Formula & Space group & System & Theory & Remark & Result \\
\hline
epsilon-TiO & - & - & r²SCAN+rVV10 & doubtful: the average over energy may be far from the value at the Fermi level itself, and can even change the other way & density of states within about 0.4 eV of the Fermi level 0.186 states/eV per atom \\
In9Rh2Ba & No. 191 & substitutional Ag impurity at the Rh site, sublattice concentration 1/4 & r2SCAN meta-GGA & - & lattice constant a 8.957 Å; lattice constant c 4.366 Å; mean distance from the doped site to its 9 nearest neighbours 2.883 Å; change in volume per atom 2.631 % \\
Mg2SiO4 & No. 36 & substitutional Zr impurity at the Mg site (4-fold site), sublattice concentration 1/12 & r²SCAN+rVV10 & - & substitution energy 3.61 eV \\
Al4Cu5Ni & No. 8 & - & PET-OMat-S (machine-learned potential) & - & volume 13.4 Å³/atom \\
NbSe2Br2 & No. 12 & substitutional Te impurity at the Se site (site 1 of 2), sublattice concentration 1/20 & HSE06+SOC & - & theoretical widest gap near the Fermi level 1.663 eV; theoretical gap between filled and empty levels 1.663 eV \\
In2ZnSc & - & film with its surfaces parallel to the (001) planes, thickness ≈ 7 Å, indexed as {0001} in the underlying hexagonal cell, Ga substituted for the outermost In & WC & - & work function 3.80 eV \\
H2Cu3O2F4 & No. 14 & substitutional N impurity at the O site, sublattice concentration 1/8 & r²SCAN+rVV10 & not the ground state & net spin moment of the cell 11 μB; largest spin moment on one atom 0.762 μB \\
Al6PAs4Sb & No. 6 & substitutional Te impurity at the Sb site, sublattice concentration 1/4 & HSE06 hybrid DFT & doubtful: it includes the strain energy of another functional's geometry & substitution energy 0.44 eV \\
TiMn2Ga3 & - & (100) film, about 8 Å thick ({110} on the underlying tetragonal axes), with Sn for the outermost Ga & DFT (PBEsol) & - & work function 4.06 eV \\
Li2O & Pnma & Pd substituting for Li (3-fold site), 6.25% Pd & DD-r²SCANH & - & theoretical gap between filled and empty levels 5.061 eV; net spin moment of the cell 1 μB; largest spin moment on one atom 0.768 μB \\
ordered WSe0.5Te1.5 & No. 164 & neutral H in an interstitial position, 48-atom supercell, referenced to the pure elements & DFT-LDA & doubtful: it includes the strain energy of another functional's geometry & defect formation energy 0.36 eV \\
Fe2CoNi4 & R3m & - & MEAM (force field) & - & bulk modulus 190 GPa \\
In2PdIrBa & No. 129 & (100) surface, d_slab = 4.7 Å & DFT-LDA & doubtful & density of states within about 0.2 eV of the Fermi level 0.526 states/eV per atom \\
AlB2-type NbB2 & P6/mmm & S substituting for B, 1 in 16 & HSE06 hybrid DFT & - & density of states within about 0.4 eV of the Fermi level 0.348 states/eV per atom \\
GaB3N3P & No. 156 & (11-20) surface, d_slab = 7.2 Å & WC & doubtful: it includes the strain energy of another functional's geometry & surface energy -0.04 J/m2 \\
SnPb4Te5 & No. 71 & - & DFT (PBEsol) & doubtful & hole mass (harmonic mean over directions) 0.077 m_e \\